Computed values

1. skutterudite IrAs<sub>3</sub>: DFT-r2SCAN energy separation between the two highest valence bands 1.36 eV
2. C<sub>3</sub>H<sub>5</sub>N<sub>3</sub>O<sub>5</sub>Sr (Ima2): r2SCAN+rVV10 energy separation between the two highest valence bands 0.00 eV
3. BaTiPoO<sub>6</sub> (P-31c): DFT-r2SCAN energy separation between the two highest valence bands 0.00 eV
4. Sc3AlSe6 (Cmc21): DFT-r2SCAN energy separation between the two highest valence bands 0.18 eV
5. Na<sub>5</sub>TlBr<sub>6</sub> (C2/m): r2SCAN+rVV10 energy separation between the two highest valence bands 0.94 eV
6. Cs<sub>2</sub>PaOCl<sub>5</sub> (I4mm): r2SCAN+rVV10 energy separation between the two highest valence bands 0.08 eV
7. CsTlTiBr<sub>6</sub> (P312): r2SCAN+rVV10 energy separation between the two highest valence bands 0.36 eV
8. NbI<sub>4</sub> (Cmc2<sub>1</sub>): r2SCAN+rVV10 energy separation between the two highest valence bands 0.00 eV